Calculated properties

formula; case; theory; remark; log10 of the rate of crossing the barrier in s⁻¹ (from the gas at 1 Torr, per free site, 25 °C); log10 of the rate of crossing the barrier in s⁻¹ (from the gas at 1 Torr, per free site, 250 °C); log10 of the rate of crossing the barrier in s⁻¹ (from the gas at 1 Torr, per free site, 600 °C); log10 of the rate constant of crossing the barrier in s⁻¹ (from the adsorbed state, 25 °C); log10 of the rate constant of crossing the barrier in s⁻¹ (from the adsorbed state, 250 °C)
Si(100)(2×1) with two F atoms per dimer (one on each Si); etch step (*Si)2(*SiF)SiF + ClF(g) → (*Si)(*SiF)SiF2 + *SiCl (ClF breaking the Si-Si back bond), 1.18 nm² cell; transition-state theory on HSE06-D3(BJ)//r2SCAN+rVV10 with a ωB97M-V cluster correction; "r2SCAN+rVV10 missed its lab check on barriers; a lower path may exist"; -10.0; -4.5; -1.4; -3.5; 3.5